* tetragonal LaZrCo in P4/nmm: r²SCAN reflectance at a wavelength of 450 nm 58 %, reflectance at a wavelength of 550 nm 51 %, reflectance at a wavelength of 633 nm 56 %, reflectance at a wavelength of 650 nm 56 %
* ScIn2 in Cmmm: r²SCAN reflectance at a wavelength of 450 nm 59 %, reflectance at a wavelength of 550 nm 59 %, reflectance at a wavelength of 633 nm 62 %, reflectance at a wavelength of 650 nm 62 %
* tetragonal Sr₂Pt₄Si₃Sb in P4̄m2: r²SCAN reflectance at a wavelength of 450 nm 54 %, reflectance at a wavelength of 550 nm 56 %, reflectance at a wavelength of 633 nm 63 %, reflectance at a wavelength of 650 nm 64 %
* Sc4Sb2AsSe in P2/m: r²SCAN reflectance at a wavelength of 450 nm 41 %, reflectance at a wavelength of 550 nm 38 %, reflectance at a wavelength of 633 nm 37 %, reflectance at a wavelength of 650 nm 38 %
* orthorhombic Sr₂Pt₉Al₁₆ in Immm: r²SCAN reflectance at a wavelength of 450 nm 41 %, reflectance at a wavelength of 550 nm 52 %, reflectance at a wavelength of 633 nm 61 %, reflectance at a wavelength of 650 nm 63 %
* TaRhB3 in Cmcm: r²SCAN reflectance at a wavelength of 450 nm 51 %, reflectance at a wavelength of 550 nm 56 %, reflectance at a wavelength of 633 nm 54 %, reflectance at a wavelength of 650 nm 55 %
* Y5Au2Bi in I4/mcm: r²SCAN reflectance at a wavelength of 450 nm 36 %, reflectance at a wavelength of 550 nm 41 %, reflectance at a wavelength of 633 nm 49 %, reflectance at a wavelength of 650 nm 50 %
* Ba5Au4Zn in P4/mmm: r²SCAN reflectance at a wavelength of 450 nm 37 %, reflectance at a wavelength of 550 nm 40 %, reflectance at a wavelength of 633 nm 48 %, reflectance at a wavelength of 650 nm 50 %
* tetragonal CaYPd₅Ge₂ in P4/mmm: r²SCAN reflectance at a wavelength of 450 nm 47 %, reflectance at a wavelength of 550 nm 58 %, reflectance at a wavelength of 633 nm 66 %, reflectance at a wavelength of 650 nm 67 %
* hexagonal CaPd₃In₂ in P6₃/mmc: r²SCAN reflectance at a wavelength of 450 nm 44 %, reflectance at a wavelength of 550 nm 53 %, reflectance at a wavelength of 633 nm 70 %, reflectance at a wavelength of 650 nm 72 %
* cubic V₃Fe in Fm3̄m: r²SCAN reflectance at a wavelength of 450 nm 57 %, reflectance at a wavelength of 550 nm 65 %, reflectance at a wavelength of 633 nm 61 %, reflectance at a wavelength of 650 nm 62 %
* tetragonal TiNi₂Cu in I4/mmm: r²SCAN reflectance at a wavelength of 450 nm 57 %, reflectance at a wavelength of 550 nm 57 %, reflectance at a wavelength of 633 nm 58 %, reflectance at a wavelength of 650 nm 58 %
* Zr2RhPt3Si4 in P-4m2: r²SCAN reflectance at a wavelength of 450 nm 52 %, reflectance at a wavelength of 550 nm 52 %, reflectance at a wavelength of 633 nm 52 %, reflectance at a wavelength of 650 nm 51 %
* monoclinic Ta₂WSe₆ in C2/m: r2SCAN+rVV10 reflectance at a wavelength of 450 nm 35 %, reflectance at a wavelength of 550 nm 40 %, reflectance at a wavelength of 633 nm 35 %, reflectance at a wavelength of 650 nm 35 %
* monoclinic SrRhBi in P2₁/m: r2SCAN+rVV10 reflectance at a wavelength of 450 nm 40 %, reflectance at a wavelength of 550 nm 48 %, reflectance at a wavelength of 633 nm 49 %, reflectance at a wavelength of 650 nm 49 %
* monoclinic Sr₂Mg₆Zn in C2/m: r²SCAN reflectance at a wavelength of 450 nm 69 %, reflectance at a wavelength of 550 nm 72 %, reflectance at a wavelength of 633 nm 76 %, reflectance at a wavelength of 650 nm 76 %
* rhombohedral Ca₂IrZn₃ in R3̄m: r²SCAN reflectance at a wavelength of 450 nm 51 %, reflectance at a wavelength of 550 nm 59 %, reflectance at a wavelength of 633 nm 64 %, reflectance at a wavelength of 650 nm 64 %
* α-molybdenum monoboride: r²SCAN reflectance at a wavelength of 450 nm 54 %, reflectance at a wavelength of 550 nm 65 %, reflectance at a wavelength of 633 nm 66 %, reflectance at a wavelength of 650 nm 65 %
* cubic WMo₂Cr in F4̄3m: r²SCAN reflectance at a wavelength of 450 nm 61 %, reflectance at a wavelength of 550 nm 59 %, reflectance at a wavelength of 633 nm 58 %, reflectance at a wavelength of 650 nm 58 %
* orthorhombic K₃Hg₂ in Immm: r²SCAN reflectance at a wavelength of 450 nm 42 %, reflectance at a wavelength of 550 nm 68 %, reflectance at a wavelength of 633 nm 79 %, reflectance at a wavelength of 650 nm 79 %
* orthorhombic Ti₄IrN₂ in Cmcm: r²SCAN reflectance at a wavelength of 450 nm 49 %, reflectance at a wavelength of 550 nm 53 %, reflectance at a wavelength of 633 nm 58 %, reflectance at a wavelength of 650 nm 58 %
* orthorhombic La₃Pd₅ in Cmcm: r²SCAN reflectance at a wavelength of 450 nm 47 %, reflectance at a wavelength of 550 nm 46 %, reflectance at a wavelength of 633 nm 46 %, reflectance at a wavelength of 650 nm 46 %
* tetragonal ThBi₂ in P4/nmm: r2SCAN+rVV10 reflectance at a wavelength of 450 nm 50 %, reflectance at a wavelength of 550 nm 49 %, reflectance at a wavelength of 633 nm 45 %, reflectance at a wavelength of 650 nm 44 %
* AgSb2 in P-3m1: r2SCAN+rVV10 reflectance at a wavelength of 450 nm 80 %, reflectance at a wavelength of 550 nm 77 %, reflectance at a wavelength of 633 nm 74 %, reflectance at a wavelength of 650 nm 73 %